First-principles data

Q: What does N12-SX give for Cu1 S2 Sc5 Se6 (No. 160) (under biaxial strain of +1% in the (0001) plane)?
A: The calculated minimum vertical band gap is 1.865 eV.

Task: estimate the GGA-PBEsol result for Sn3Ge3C2 (R3m).
Answer: density of states N(E) averaged over approximately E$_{F}$ ± 0.2 eV 0.315 states/eV per atom

Task: estimate the HSE result for ZnHfO3 (I4/mcm).
Answer: volume 12 Å^3/atom

Q: What does LDA give for Cs1 Hg1 (No. 2) (remark: doubtful: it includes the strain energy of another functional's geometry)?
A: The ΔH$_{f}$ is -0.2 eV atom⁻¹.

Task: estimate the PET-OMat-S (machine-learned potential) result for Ag3 Co1 Cu4 (No. 25) (remark: without LO-TO splitting).
Answer: top zone-centre optical mode 212 cm-1

Q: What does rev-vdW-DF2 give for Hf1 S2 (No. 164) (at the lattice parameters of PtS$_{2}$)?
A: The bulk modulus K is 124 GPa.

Q: What does rVV10 give for Al4 Ni3 Rh1 (No. 123)?
A: The density of states N(E) averaged over approximately E$_{F}$ ± 0.2 eV is 0.523 states/eV per atom.

Task: estimate the PET-OMAD-S+D3(BJ) (machine-learned potential) result for Zr2Sn2S7Se (P3m1).
Answer: ΔH$_{f}$ -1.1 eV atom⁻¹

Task: estimate the GGA-PBEsol result for ordered Ba$_{0.5}$Sr$_{0.5}$NiZnGe$_{2}$ (No. 21) (under 8 GPa).
Answer: density of states N(E) averaged over approximately E$_{F}$ ± 0.2 eV 0.468 states/eV per atom

Q: What does GGA-PBEsol give for ordered Ge$_{0.5}$Si$_{0.5}$O$_{2}$ (No. 65) (at the lattice parameters of SnSiO$_{4}$) (remark: doubtful)?
A: The average high-frequency dielectric constant is 4.658 and the mean long-wavelength refractive index is 2.158.

Q: What does HSE12s+SOC give for ordered InP$_{0.2}$As$_{0.6}$Sb$_{0.2}$ (No. 44) (remark: doubtful: the gap is so narrow that the bands may be inverted)?
A: The directionally averaged hole effective mass (harmonic mean) is 0.050 m₀.

Q: What does v2-sregTM give for Al5 Cu2 (No. 139)?
A: The density of states N(E) averaged over approximately E$_{F}$ ± 0.2 eV is 0.368 states/eV per atom.